Formula, Symmetry, Theory, Energy of mixing from AlN and InN in the P42/mnm structure [meV/atom]
AlIn3N4, Amm2, HSE06 hybrid DFT, 64.20